{"compound": "SnSi5N8", "space_group": "Pm, no. 6", "system": "Ge at the Si position (GeSi) (site 5 of 5), substitution level 1/10", "method": "LMBJ", "calculated maximum gap around the Fermi energy [eV]": 4.039, "calculated HOMO-LUMO energy gap ΔEHL [eV]": 4.039}
{"compound": "Mg6ZrO8", "space_group": "Fm-3m, no. 225", "system": "Se at the O position (SeO) (5-fold site), substitution level 1/32", "method": "r2SCAN", "substitution energy [eV]": 4.92}
{"compound": "D03 Fe3Ge", "system": "Sn at the Ge position (SnGe), substitution level 1/8", "method": "PBEsol+DMFT", "long-time d-shell moment in the paramagnet (maximum over sites) [Bohr magnetons]": 2.421, "largest instantaneous d-shell moment m_inst [Bohr magnetons]": 2.657}
{"compound": "V4InGaC2", "space_group": "P-6m2, no. 187", "system": "(11-20) facet, slab thickness = 4.4 Å", "method": "HSE06", "work function [eV]": 4.20}